Computed values

When Si-Si cleavage by F⁻(aq) in SiGe modeled as the Si(GeH3)2(OH)-SiH3 cluster (3 further explicit waters, etchant at 1 mol/L, associative path) is calculated with ωB97M-V/C-PCM//B3LYP-D4 (remark: this method missed its lab check), the Gibbs free energy barrier at 25 °C (largest rise from the reactants or any preceding minimum) is 61.3 kJ/mol and the decadic logarithm of the Eyring–Polanyi rate per bond in s⁻¹ at 25 °C with etchant at 1 mol dm⁻³ is 2.1.